We ran DFT (r2SCAN) on a Se-on-As substitution (next to 3 Al and 1 Ga) in Ga₄Al₃BN₄As₄ (P3m1, trigonal) (1 of 8 replaced) and found that its D(E) averaged from about 0.4 eV below to about 0.4 eV above EF is 0.083 states/eV per atom.
We ran DFT (PBE) on the (110) surface of rock-salt SnSe (Fm-3m) (10.5 Å film) (remark: doubtful: it includes the strain energy of another functional's geometry) and found that its surface energy γ is 0.39 J/m^2.
We ran PW91 on a neutral vacancy on the Cu sublattice (next to 10 Cu and 2 Ni) in NiCu₃ (Cmmm, orthorhombic) (supercell size: 32 atoms) and found that its D(E) averaged from about 0.4 eV below to about 0.4 eV above EF is 0.571 states/eV per atom.
We ran PBE+D3 on PbGe₅ (C2/m, monoclinic) and found that its formation energy per atom is 0.14 eV per atom.
When Pb₂FeTaO₆ (lead ferrotantalate) (P4/mmm, tetragonal) is calculated with AM05 (remark: not the ground state), the net magnetic moment μ is 0.37 μB per atom.
We ran rev-vdW-DF2 on a sheet of SnBiSbTe4 (R3m) (2 layers) (remark: doubtful) and found that its IP is 5.03 eV.
When a neutral S interstitial in Hg₂STe (P6₃mc, hexagonal) (relative to the pure elements, supercell of 32 atoms) is calculated with PET-OMat-S (machine-learned potential), the ΔEf is 1.67 eV.
When a neutral Ge antisite on the Mg site in MgZnGe₂O₆ (R3, rhombohedral) (relative to the pure elements, supercell of 40 atoms) is calculated with DFT (PBEsol), the ΔEf is 5.18 eV.
We ran DFT (PBE) on the (110) surface of VMnN (I41md) (4.2 Å film) (remark: doubtful) and found that its D(E) averaged from about 0.2 eV below to about 0.2 eV above EF is 0.770 states/eV per atom, its electron spin polarization in an energy window around EF is -25.19 % and its largest on-site spin moment is 1.998 μ_B.
When the (11-20) surface of wurtzite BeTe (P63mc) (16.0 Å film) is calculated with hybrid DFT (HSE06), the electron affinity is 2.77 eV.
When a (10-10)-oriented surface of Nb₂CN (R-3m, rhombohedral) (d_slab = 5.4 Å) is calculated with SevenNet-0 (machine-learned potential), the surface energy γ is 2.13 J/m^2.
We ran DFT (PBE) on Al₂O₃ (aluminium oxide) (R-3, rhombohedral) and found that its calculated largest eigenvalue gap in the neighborhood of the Fermi level is 6.147 eV and its calculated E_LUMO − E_HOMO is 6.147 eV. Experiment gives Al2O3 (corundum, R-3c) a band gap of 9.1 eV (300 K, normal-incidence specular reflectance).
We ran DFT (PBEsol) on a (111)-oriented surface of CoCu₃ (Pm-3m, cubic) (d_slab = 6.1 Å) and found that its mean nearest-neighbor separation is 2.480 angstrom, its film thickness (nucleus to nucleus) is 4.073 angstrom and its shortest interatomic distance is 2.456 angstrom.
When MgCdTe₂ (P3m1, trigonal) is calculated with DFT (PBE), the a-axis length is 4.643 angstrom, the unit-cell edge length c is 7.577 angstrom, the crystallographic density Dx is 4.600 g/cm3, the mean nearest-neighbor separation is 2.833 angstrom and the shortest interatomic distance is 2.823 angstrom.
When an As-on-Se substitution (site 4 of 7) in Ga₈Se₇S (P3m1, trigonal) (14.3% As doping) is calculated with DFT (LDA) (remark: doubtful), the net spin magnetic moment per cell is 0.073 μ_B and the largest on-site spin moment is 0.031 μ_B.
When a Ga-on-Mg substitution in MgZnSe₂ (P3m1, trigonal) (25% Ga doping) is calculated with DFT (r2SCAN), the a-axis length is 4.099 angstrom, the unit-cell edge length c is 6.780 angstrom, the average distance from the dopant site to its 4 nearest neighbors is 2.576 angstrom and the ΔV_atom/V_atom is 0.684 %.
We ran DFT (PBEsol) on a (11-20)-oriented surface of PdPtTe₂ (P-3m1, trigonal) (d_slab = 4.2 Å) and found that its E_vac − EF is 4.17 eV.
When a (001)-oriented surface of SiGe (C2/c, monoclinic) (H-passivated thin film, t = 9.6 Å) is calculated with DFT (r2SCAN), the distance between the slab's top and bottom atomic planes, not counting H is 9.273 angstrom and the minimum pair distance r_min (H atoms omitted) is 2.301 angstrom.
When the (100) surface of BaHCl (P4/nmm) (6.5 Å film) is calculated with DFT (PBEsol), the IP is 4.42 eV.
We ran DFT (PBE) on the (11-20) surface of LiOsO3 (R-3c) (7.6 Å film) (remark: doubtful: it includes the strain energy of another functional's geometry) and found that its surface energy γ is 1.24 J/m^2.
We ran DFT (LDA) on the (110) surface of 3C-SiC (F-43m) (13.9 Å film, hydrogen-capped) and found that its electron affinity is 3.60 eV.
When Fe₈SeSTe₆ (Amm2, orthorhombic) is calculated with DFT (PBE), the D(E) averaged from about 0.4 eV below to about 0.4 eV above EF is 0.737 states/eV per atom, the electron spin polarization in an energy window around EF is 6.38 %, the largest on-site spin moment is 1.933 μ_B and the ΔH_mix relative to Fe₄STe₃ (I4mm) and Fe₄SeTe₃ (I4mm) is -0.206 meV per atom.
When a (010)-oriented surface of LiAuAsCl (Pmmn, orthorhombic) (d_slab = 11.9 Å) is calculated with DFT (PBE) (remark: doubtful: it includes the strain energy of another functional's geometry), the surface energy γ is 0.40 J/m^2.
We ran hybrid DFT (HSE06) on Ba₂SrTiMoO₈ (R3m, rhombohedral) and found that its calculated Eg is 4.25 eV.